Calculated properties

formula; space group; functional; dissociative adsorption barrier of gas-phase N2 (RPBE) [eV]; dissociation barrier of adsorbed N2 (RPBE) [eV]; RPBE transition-state energy for N2 dissociation [eV]; ΔE_ads of undissociated N2 at the RPBE level [eV]; final-state energy E_FS for N2 dissociation (adjacent fragments, RPBE) [eV]
Fe4 Li1 Mg1 P4(010) surface; Cmmm; RPBE; 2.30; 2.62; 2.30; -0.33; 0.74